{"formula": "YAgSn₂S₄", "sg": "#10", "xc": "LDA", "ΔHf [eV per atom]": -0.91}
{"formula": "CoSnO₂", "sg": "#194", "xc": "PET-OMat-S (machine-learned potential)", "C44 [GPa]": 20.84, "Poisson's ratio (Hill)": 0.332, "longitudinal acoustic velocity (polycrystalline average) [km/s]": 5.369, "transverse sound velocity vt of the polycrystalline aggregate [km/s]": 2.692, "Debye temperature ΘD from the average sound velocity [K]": 386.0}
{"formula": "Mg₆ZrO₈", "sg": "#225", "xc": "vdW-DF2", "Poisson's ratio (Hill)": 0.220, "longitudinal acoustic velocity (polycrystalline average) [km/s]": 7.969, "transverse sound velocity vt of the polycrystalline aggregate [km/s]": 4.772, "Debye temperature ΘD from the average sound velocity [K]": 704.8}
{"formula": "CaCoMnGe₂", "sg": "#119", "case": "+1.5% biaxial (001) strain at constant perpendicular cell length", "xc": "LDA", "density of states N(E) averaged over approximately EF ± 0.2 eV [states/eV per atom]": 0.701, "spin polarization around the Fermi energy [%]": -40.50, "largest on-site spin moment [Bohr magnetons]": 2.196}